DFT results

Compound & Symmetry & System & Functional & Work function [eV] \\
\hline
CoBe$_2$ & Cmcm & (0 0 1) surface plane, ISPIN = 1 & r²SCAN & 5.10 \\
MnCd & Pm$\bar{3}$m & (2 1 1) surface plane & r²SCAN & 4.03 \\
CaRhSn$_2$ & Cmcm & (0 1 0) surface plane & r²SCAN & 2.99 \\
Th$_3$Si$_2$ & P4/mbm & (3 1 0) surface plane & r²SCAN & 3.32 \\
Zr3NiC & Cmcm & (010) surface, no spin & r²SCAN & 3.71 \\
Ag$_7$Al$_3$ & C2/m & (5 1 0) surface plane & r²SCAN & 4.64 \\
RhIrB & Pnma & (2 0 1) surface plane & r²SCAN & 5.04 \\
Y4InN3 & P63/mmc & (21-30) surface & r²SCAN & 2.50 \\
Sc4SiN3 & P63/mmc & (10-10) surface & r²SCAN & 2.76 \\
ordered Ta$_{0.5}$Nb$_{0.5}$ & Pm$\bar{3}$m & (2 1 1) surface plane & r²SCAN & 3.79 \\
ScTiRu2 & Fm-3m & (110) surface & r²SCAN & 4.19 \\
Sc$_2$SbTe & P6$_3$/mmc & (10$\bar{1}$2) surface plane & r²SCAN & 2.95 \\
Ca$_5$CuPb$_3$ & P6$_3$/mcm & (10$\bar{1}$1) surface plane & r²SCAN & 2.94 \\
Sr$_2$InGe & P2$_1$/m & (1 0 $\bar{2}$) surface plane & r2SCAN+rVV10 & 2.85 \\
ordered Ag$_2$Te$_{0.5}$Se$_{2.5}$ & I4/m & (1 1 2) surface plane & r2SCAN+rVV10 & 5.22 \\
La$_4$CoNi & P2$_1$/m & (0 2 1) surface plane, ISPIN = 1 & r²SCAN & 2.47 \\
YGa$_3$ & P6$_3$/mmc & (0001) surface plane & r²SCAN & 3.92 \\
Zr$_2$Ga & I4/mcm & (3 1 2) surface plane & r²SCAN & 3.84 \\
BaCu$_2$Sb$_2$ & P4/nmm & (1 0 0) surface plane & r²SCAN & 3.87 \\
CaPrSi$_3$ & Cmcm & (0 1 0) surface plane & r²SCAN & 1.99 \\
TiTa$_6$W$_5$ & Immm & (1 0 1) surface plane & r²SCAN & 4.00 \\
perovskite-type PrRh3B & - & (111) surface & r²SCAN & 4.14 \\
Y$_3$Rh$_4$Hg & R$\bar{3}$m & (10$\bar{1}$0) surface plane & r²SCAN & 3.43 \\
MgZr3Zn4 & I4/mmm & (101) surface & r²SCAN & 3.87 \\
MgAg5Al2 & Immm & (103) surface & r²SCAN & 4.22 \\
Y$_3$Pd$_2$Zn$_9$ & Immm & (1 2 1) surface plane & r²SCAN & 3.97 \\
YbMg$_2$Bi$_2$ & P$\bar{3}$m1 & (20$\bar{2}$1) surface plane & r²SCAN & 3.67 \\
Ti4Al & Imma & (100) surface & r²SCAN & 4.18 \\
ZrMnSi & Pnma & (1 1 2) surface plane & r2SCAN+rVV10 & 4.21 \\
Hf$_2$O & Pnnm & (0 1 0) surface plane & r²SCAN & 3.91 \\
SrZn$_5$ & P6/mmm & (21$\bar{3}$2) surface plane & r²SCAN & 3.42 \\
Sc$_2$AlB$_6$ & Pbam & (2 3 1) surface plane & r²SCAN & 4.06 \\